Calculated properties

[HSE06+rVV10 on r²SCAN+rVV10 geometries] one In atom on free-standing monolayer h-BN with a 21.8° tilt boundary of pentagons and heptagons, with N-N bonds (remark: not checked against measurements; from below, a trap on the path costs more to leave): penetration barrier from above, relative to the landing site = 4.06 eV, ΔE‡ for upward passage through the sheet, relative to the landing site on the lower face = 4.14 eV
[DFT (LDA)] wurtzite ZnO with Ge on 4.17% of the cation sites and compensating vacancies on 4.17% of the cation sites, stress-free, one quasi-random Zn44Ge2O48 cell, single domain (remark: not checked against measurements): piezoelectric stress constant e33 = 1.29 C/m², piezoelectric stress constant e31 = -0.69 C/m², piezoelectric stress constant e15 = -0.49 C/m², effective piezoelectric stress coefficient e31,f of a clamped film = -1.33 C/m²
[RPBE//rev-vdW-DF2] the reaction dmbd* → CH3C(CH)C(CH2)CH3* + H* on Ru(0001), dmbd: 2,3-dimethylbutadiene (remark: not checked against measurements): reaction energy E_rxn, non-interacting separate adsorbates = -0.39 eV
[r²SCAN+rVV10//rev-vdW-DF2] the reaction Al(CH3CH(CH2)CH3)3* + TiCpCl3* → Al(CH3CH(CH2)CH3)3Cl* + TiCpCl2* on Al-terminated Al3Ti(110) (remark: this method puts whole depositions too far uphill; may include the slab's own magnetism): reaction energy E_rxn, non-interacting separate adsorbates = -0.91 eV